Simulation summary

* amorphous indium gallium zinc oxide with an atomic ratio of In:Ga:Zn = 10:1:1, In atom (neighbours O at 2.06, 2.12, 2.21, 2.24, 2.24 and 2.63 Å; nearest metal In at 3.23 Å; 2.68 Å from the defect) at interstitial H (charge +1; as a hydroxyl; nearest metals In at 2.7 Å, In at 2.7 Å, In at 2.8 Å, In at 2.8 Å and In at 2.9 Å): HSE06 on r2SCAN geometries (remark: such values missed their lab check, which had only other elements; a learned potential made the glass) quadrupole coupling C_Q of ¹¹⁵In -230 MHz, field-gradient asymmetry η 0.70
* beta-N4Si3 (P63/m), C atom occupying a Si lattice site (C_Si), lowest-energy configuration for each charge state: HSE06 (remark: the supercell may bias an open shell's anisotropy; not checked against measurements) slope of the formation energy with tensile biaxial strain in the (001) plane (charge +1, Fermi level at the valence band top) -67 meV/%, slope of the formation energy with tensile strain under uniaxial stress along [100] (charge +1, Fermi level at the valence band top, minimum over orientations) -72 meV/%, slope of the formation energy with tensile strain under uniaxial stress along [100] (charge +1, Fermi level at the valence band top, maximum over orientations) 73 meV/%